First-principles data

Q: What does r2SCAN meta-GGA give for Ca₃Pd₈Ag in R3m?
A: The average Bader charge of Ca is 1.40 e, the average Bader charge of Pd is -0.52 e and the average Bader charge of Ag is -0.01 e.

Q: What does r2SCAN meta-GGA give for Ca₄CuIn₃ in P4/mmm?
A: The average Bader charge of Ca is 1.30 e, the average Bader charge of Cu is -1.36 e and the average Bader charge of In is -1.28 e.

Task: estimate the r2SCAN meta-GGA result for CaAu₃Ga₂ in P6₃/mmc.
Answer: average Bader charge of Ca 1.45 e, average Bader charge of Au -0.76 e and average Bader charge of Ga 0.41 e

Task: estimate the r2SCAN meta-GGA result for Ba₃Ca₂Au₄ in C2/m.
Answer: average Bader charge of Ba 1.18 e, average Bader charge of Ca 1.27 e and average Bader charge of Au -1.52 e

Task: estimate the r²SCAN+U result for K4NaNi3F12 in Im-3m.
Answer: average Bader charge of K 0.90 e, average Bader charge of Na 0.90 e, average Bader charge of Ni 1.57 e and average Bader charge of F -0.77 e

Task: estimate the r2SCAN meta-GGA result for Y2Ru3 in Cmce.
Answer: average Bader charge of Y 1.64 e and average Bader charge of Ru -1.09 e

Q: What does r2SCAN meta-GGA give for SrAg₂Au in R3m?
A: The average Bader charge of Sr is 1.44 e, the average Bader charge of Ag is -0.28 e and the average Bader charge of Au is -0.88 e.

Q: What does r2SCAN meta-GGA give for LaCeAsO₂ in I4mm?
A: The average Bader charge of La is 1.96 e, the average Bader charge of Ce is 2.08 e, the average Bader charge of As is -1.47 e and the average Bader charge of O is -1.28 e.

Q: What does r²SCAN+rVV10 give for Rb2ThTe3 in C2/m?
A: The average Bader charge of Rb is 0.78 e, the average Bader charge of Th is 2.08 e and the average Bader charge of Te is -1.21 e.

Task: estimate the r2SCAN meta-GGA result for KBaRhO₃ in C2/m.
Answer: average Bader charge of K 0.83 e, average Bader charge of Ba 1.54 e, average Bader charge of Rh 1.09 e and average Bader charge of O -1.15 e

Task: estimate the r²SCAN+U+rVV10 result for C₁₂H₂₄Ba₂Cl₂N₄NiO₁₈ in P1̄.
Answer: average Bader charge of Cl -0.76 e

Q: What does r2SCAN meta-GGA give for Cr₄N in I4₁md?
A: The average Bader charge of Cr is 0.42 e and the average Bader charge of N is -1.70 e.

Task: estimate the r2SCAN meta-GGA result for YIrZn in P6̄2m.
Answer: average Bader charge of Y 1.71 e, average Bader charge of Ir -1.79 e and average Bader charge of Zn 0.08 e

Q: What does r2SCAN meta-GGA give for Cr2FeC in Pnma?
A: The average Bader charge of Cr is 0.73 e, the average Bader charge of Fe is 0.11 e and the average Bader charge of C is -1.57 e.

Q: What does r2SCAN meta-GGA give for Ba₃Mg₇Al₂ in R3̄m?
A: The average Bader charge of Ba is 0.98 e, the average Bader charge of Mg is 0.29 e and the average Bader charge of Al is -2.48 e.

Q: What does r2SCAN meta-GGA give for Eu₂(AsO₄)(CO₃) in P1̄?
A: The average Bader charge of Eu is 1.98 e, the average Bader charge of C is 2.37 e, the average Bader charge of As is 2.81 e and the average Bader charge of O is -1.31 e.

Q: What does r2SCAN meta-GGA give for Sc₅MgAs₆ in C2/m?
A: The average Bader charge of Sc is 1.68 e, the average Bader charge of Mg is 1.66 e and the average Bader charge of As is -1.68 e.

Q: What does r²SCAN+U give for UAm3O7 in Cmcm?
A: The average Bader charge of U is 2.76 e, the average Bader charge of Am is 2.09 e and the average Bader charge of O is -1.29 e.

Q: What does r2SCAN meta-GGA give for AgGa(SeO3)2 in Pnma?
A: The average Bader charge of Ag is 0.74 e, the average Bader charge of Ga is 2.08 e, the average Bader charge of Se is 2.07 e and the average Bader charge of O is -1.16 e.

Task: estimate the r²SCAN+rVV10 result for C₃₂H₂₆N₂O₄ in P1̄.
Answer: average Bader charge of C 0.20 e, average Bader charge of H 0.04 e, average Bader charge of O -1.21 e and average Bader charge of N -1.27 e

Task: estimate the r2SCAN meta-GGA result for Ta₆Mo₅Cr in Immm.
Answer: average Bader charge of Ta 0.53 e, average Bader charge of Mo -0.63 e and average Bader charge of Cr -0.04 e

Q: What does r²SCAN+U give for Ba₂MnSi₂O₇Cl in P4bm?
A: The average Bader charge of Ba is 1.66 e, the average Bader charge of Mn is 1.87 e, the average Bader charge of Si is 3.31 e, the average Bader charge of O is -1.58 e and the average Bader charge of Cl is -0.77 e.

Q: What does r2SCAN meta-GGA give for Rb₂CuRhF₆ in Fm3̄m?
A: The average Bader charge of Rb is 0.91 e, the average Bader charge of Cu is 1.09 e, the average Bader charge of Rh is 1.47 e and the average Bader charge of F is -0.73 e.

Q: What does r2SCAN meta-GGA give for La2In3Al in Fmmm?
A: The average Bader charge of La is 1.29 e, the average Bader charge of In is -0.89 e and the average Bader charge of Al is 0.11 e.